Compound & Space group & System & Theory & Remark & Substitution energy E$_{sub}$ [eV] \\
\hline
Sr3Zn2Sn4 & C2/m & Ge substituting for Sn (3-fold site), 1 in 12 & DFT-PBEsol & - & 0.18 \\
Ca$_{2}$Au$_{3}$Bi & No. 191 & Zr substitutional on Ca (Zr$_{Ca}$) (next to 12 Au and 2 Ca), 1/12 substitution & DFT-HSE06 & doubtful & 0.59 \\
Ag$_{4}$Cu$_{3}$Al & No. 160 & Pd substitutional on Ag (Pd$_{Ag}$) (site 1 of 4), 1/16 substitution & r²SCAN+SOC & doubtful: it includes the strain energy of another functional's geometry & -0.50 \\
Y$_{2}$CrMoCSi$_{2}$ & No. 8 & W substitutional on Cr (W$_{Cr}$), 1/4 substitution & BEEF-vdW & doubtful: it includes the strain energy of another functional's geometry & 0.11 \\
ScZrN & No. 156 & C substitutional on N (C$_{N}$), 1/9 substitution & DFT-PBEsol & - & 2.25 \\
Ir2CoGa4 & R-3m & Ru substituting for Ir, 1 in 8 & GAM & doubtful: it includes the strain energy of another functional's geometry & 0.55 \\
TaNb2Al & P4/mmm & Mn substituting for Ta, 1 in 8 & DFT-r2SCAN & - & 1.23 \\
Ga2Al2NP3 & Pm & O substituting for N (next to 2 Al and 2 Ga), 1 in 4 & MACE-MPA-0+D3(BJ) (machine-learned potential) & - & -2.10 \\